Task: estimate the transition-state theory on r2SCAN+rVV10 result for the reaction [C2H3O2]* + Ru(cymene)(chd) → [C2H3O2]Ru(cymene)* + chd (Ru(cymene)(chd) = (1,3-cyclohexadiene)(p-cymene)ruthenium) at a full inhibitor layer of acetic acid (bound by AcOH → C2H3O2* + ½ H2; 5.6 per nm²), less one molecule per cell, on clean (100)-oriented TiN surface (1.78 nm² supercell, gas pressure 10 Pa) (remark: not checked against measurements; a higher saddle may lie on the way; a spectator ligand has slipped on or left its metal; from a constrained structure, not a true saddle; with estimated vibrations).
Answer: log10 of the net turnover frequency in s⁻¹ at 150 °C, neglecting competing reactions -35.5, log10 of the net turnover frequency in s⁻¹ at 250 °C, neglecting competing reactions -29.2 and log10 of the net turnover frequency in s⁻¹ at 350 °C, neglecting competing reactions -24.9

Q: What does optB88-vdW//r2SCAN+rVV10 give for the reaction Mo(MeCp)(CO)2(NO) → O* + C8H7MoNO2* (Mo(MeCp)(CO)2(NO) = dicarbonyl(methylcyclopentadienyl)(nitrosyl)molybdenum) at a full inhibitor layer of butanethiol (bound by BuSH → C4H9S* + ½ H2; 6.1 per nm²), less one molecule per cell, on W (110), bare (surface cell area 1.48 nm²) (remark: not checked against measurements; a spectator ligand has slipped on or left its metal; the inhibitors move aside, over an unknown barrier; the reference layer relaxed to a lower form)?
A: The reaction energy from the separated reactants to the adsorbed products is -2.18 eV.

Task: estimate the optB88-vdW//r2SCAN+rVV10 result for the reaction [C4H7O2]* + Hf(NMe2)4 → NMe2* + [C4H7O2]Hf(NMe2)3* (Hf(NMe2)4 = tetrakis(dimethylamido)hafnium) at a full inhibitor layer of butanoic acid (bound by nPrCOOH + OH* → C4H7O2* + H2O; 5.0 per nm²), less one molecule per cell, on amorphous HfO2 with 6.7×10¹⁴ OH/cm² (surface cell area 1.19 nm²) (remark: not checked against measurements; a higher saddle may lie on the way; from a constrained structure, not a true saddle; one patch of a glass that a learned potential made).
Answer: transition-state level, with the zero of energy at the separated reactants 2.09 eV and activation barrier from the adsorbed state 3.24 eV

Q: What does r2SCAN+rVV10 give for bis(hexafluoroacetylacetonato)copper adsorbed on amorphous SiO2 with 4.1×10¹⁴ OH/cm² (surface cell area 2.90 nm²) (remark: one patch of a glass that a learned potential made; the slab has a lower form)?
A: The adsorption-induced change in cell dipole moment, positive with the positive end outward is -0.04 e Å, the zero-point energy (ZPE) contribution to the adsorption energy is 0.01 eV and the ΔS_ads (harmonic, 250 °C, 1 bar) is -208 J/(mol K).

Q: What does RPBE//r2SCAN+rVV10 give for the reaction C8H18O3P* + H2O → OctPO3H2 + OH* at a full inhibitor layer of octylphosphonic acid (bound by OctPO3H2 → PC8H18O3* + ½ H2; 5.4 per nm²) on Cu (111), bare (surface cell area 1.48 nm²) (remark: r2SCAN+rVV10 missed its lab check on layers' densities and losses; other bonds change too)?
A: The reaction energy from the separated reactants to the adsorbed products is 1.21 eV, the reaction energy including product desorption, relative to the separated reactants is -2.79 eV and the E_des of the gaseous product is -4.00 eV.

Q: What does r2SCAN+rVV10 give for the reaction MoO2(acac)2 → C10H13MoO6* + H* (by C-H scission; MoO2(acac)2 = bis(acetylacetonato)dioxomolybdenum) on bare Ru(0001) (1.57 nm² cell) (remark: a structure isn't fully relaxed)?
A: The Bader charge of the reacting Ru atom at the transition state is 0.05 e, the Bader charge of the reacting C atom at the transition state is -0.10 e and the Bader charge of the reacting H atom at the transition state is -0.02 e.

Task: estimate the optB88-vdW//r2SCAN+rVV10 result for the reaction [C6H5N]H* + MoO2(acac)2 → [C6H5N]MoO2(acac)* + Hacac (MoO2(acac)2 = bis(acetylacetonato)dioxomolybdenum) at a full inhibitor layer of aniline (bound by aniline + OH* → C6H6N* + H2O; 4.5 per nm²), less one molecule per cell, on amorphous Al2O3 with 7.2×10¹⁴ OH/cm² (surface cell area 1.11 nm²) (remark: not checked against measurements; one patch of a glass that a learned potential made; the slab has a lower form).
Answer: transition-state level, with the zero of energy at the separated reactants 0.48 eV, reaction energy from the separated reactants to the adsorbed products -0.77 eV and reaction energy including product desorption, relative to the separated reactants -0.10 eV